First-principles data

Formula & Symmetry & Functional & Shear modulus (VRH average) [GPa] & VRH Young's modulus [GPa] & VRH Poisson's ratio & Longitudinal sound speed in the polycrystalline material [km s⁻¹] & Speed of sound (shear waves, polycrystal) [km s⁻¹] & Debye temperature from elastic constants [K] \\
\hline
Ca$_{2}$IrGaO$_{6}$ & C2/m & MACE-MPA-0 (machine-learned potential) & 44.93 & 122.4 & 0.362 & 5.791 & 2.690 & 397.1 \\